First-principles data

Crystal  Case  Method  Remark  Arrhenius activation energy of molecular desorption (250 °C) [eV]  Log10 of the rate constant of molecular desorption in s⁻¹ (150 °C)  Log10 of the rate constant of molecular desorption in s⁻¹ (250 °C)  Log10 of the rate constant of molecular desorption in s⁻¹ (350 °C)
amorphous HfO₂ film surface with an areal OH density of 6.7/nm²  tris(methylcyclopentadienyl)yttrium adsorbed on a full inhibitor layer of (dimethylamino)trimethylsilane (bound by SiMe3(NMe2) + H* → SiC3H9* + C2H7N; 2.5 per nm²), less one molecule per cell,, 1.19 nm² cell  transition-state theory on rev-vdW-DF2//r²SCAN+rVV10  not checked against measurements; one patch of a glass that a learned potential made; with estimated vibrations  0.76  9.2  10.9  12.1